DFT results

r2SCAN predicts that Al substituting for Cu at the coincidence interface of Al-terminated θ-CuAl2(001) with Ti(0001) (one antisite atom in 1.08 nm², cells matched 3:15 at the surfaces, in-plane twist 15°, Ti strains 0.1% and -3.6%) (remark: not checked against measurements; an idealized interface, with no sites tried inside the Ti; the partner has distorted; the host has moments that may be an artifact; the interface was relaxed in a higher electronic state; the conductor would break within itself first) has a fracture-surface segregation energy of an antisite atom in CuAl₂, from a bulk substitutional site to the CuAl₂ fracture surface, negative if bound of -0.33 eV.

r2SCAN gives Al substituting for Cu at the coincidence interface of Al-terminated θ-CuAl2(001) with TiN(001) (Γ = 1/0.72 nm⁻² (antisite atoms), 1:4 surface-cell registry, azimuthal rotation 0°, TiN strained 0.3% and 0.3%) (remark: not checked against measurements; an idealized interface, with no sites tried inside the TiN) a fracture-surface segregation energy of an antisite atom in CuAl₂, from a bulk substitutional site to the CuAl₂ fracture surface, negative if bound of 0.03 eV.

r2SCAN+rVV10 gives Si substituting for Al at the coincidence interface of Al-terminated θ-CuAl2(001) with two sheets of graphene (solute density one per 1.08 nm², 3:20 coincidence cell, 15° rotation, graphene strained by 3.5% and -0.4%) (remark: not checked against measurements; an idealized interface, with no sites tried inside the graphene) a free-surface segregation energy from a substitutional site in bulk CuAl₂ (negative if bound), solute on the CuAl₂ fracture surface of -0.22 eV.